Simulation summary

With r2SCAN, we obtain for the Cl(C)-B(C) complex in 4H-CSi (4H polytype, 0 charge state, C1 symmetry) an interatomic distance d_B–Si from the defect B, averaged over 3 adjacent Si atoms of 1.889 angstrom and a total spin magnetic moment of 0 μB.
With PBEsol at r²SCAN's lattice, we obtain for the V(Si)-B(Si) complex in Si-I (Cs geometry, charge q = 0) an average B–Si bond length (3 bonds of the defect B, 64-site supercell, single k-point) of 2.028 angstrom.